First-principles data

compound; symmetry; theory; single-crystal elastic constant C13 [GPa]; single-crystal elastic constant C33 [GPa]; single-crystal elastic constant C44 [GPa]; VRH Poisson's ratio; polycrystalline P-wave velocity [km/s]; vt (polycrystal) [km/s]
ordered Mg0.5Hg0.5Te; P3m1; WC; 29.93; 64.02; 10.04; 0.369; 3.178; 1.446